A (11-20) slab of strontium magnesium phosphide SrMg2P2 (P-3m1, trigonal) (10.7 Å thick film) was studied in DFT (PBEsol), where its surface energy per unit area equals 0.96 J/m^2.
The neutral V_Ge defect (site 6 of 8) in SnGe8Si3 (Cm, monoclinic) (cell size N_atoms = 24) was studied in DFT (r2SCAN) (remark: doubtful: a label or description may not fit the structure that was computed), where its average outward relaxation of the first-neighbor shell around the defect equals -0.580 Å.
a (11-20)-oriented ordered Ga0.5Al0.5As0.5Sb0.5 surface (R3m, rhombohedral) (8.4 Å thick film) was studied in HSE03, where its E_vac − E_VBM equals 5.21 eV.
Zn3Al3Ga2 intermetallic (R-3m, rhombohedral) was studied in MACE-MPA-0 (machine-learned potential), where its single-crystal elastic constant C44 equals 18.91 GPa, its max. Γ phonon freq. (computed cell) equals 240.8 cm-1, its isotropic Poisson ratio (VRH) equals 0.419, its polycrystalline longitudinal elastic wave velocity v_l equals 3.871 km/s, its v_t (polycrystal) equals 1.443 km/s and its θ_D^el equals 191.5 K.
Within hybrid DFT (HSE06), the Bi_S defect (3-fold site) in a sheet of scandium sulfide Sc2S3 (sublattice concentration 1/21) is found to have a theoretical width of the largest electronic gap close to E_F of 0.873 eV, a theoretical energy separation between the highest filled and lowest empty states of 0.667 eV, a total spin moment per cell of 1 μB and a maximum site-projected spin moment of 0.361 μB.
Within PET-OMat-S (machine-learned potential), the neutral Mg_In defect in magnesium indium chloride MgInCl3 (Pm-3m, cubic) (40-site supercell, all Δμ = 0 relative to the elemental phases) (remark: doubtful: the cell's symmetry or starting geometry may have kept it from a lower structure) is found to have an E_f of 0.83 eV.
Within DFT (r2SCAN), the Na_Si defect in tantalum silicide TaSi2 (P3_112, trigonal) (sublattice concentration 1/18) is found to have a DOS within ~0.4 eV of E_F of 0.278 states/eV per atom.
Within PET-OMat-S+D3(BJ) (machine-learned potential), In3As2P (Cmc2_1, orthorhombic) is found to have a shear modulus (VRH average) of 26.85 GPa, an aggregate Young's modulus Y (VRH) of 69.38 GPa, a max. Γ phonon freq. (computed cell) of 314.5 cm-1, an energy of mixing ΔE_mix (reference states: InP and InAs, both in space group P63mc) of 2.346 meV per atom, an isotropic Poisson ratio (VRH) of 0.292 and a hardness (Vickers, empirical estimate) of 4.055 GPa.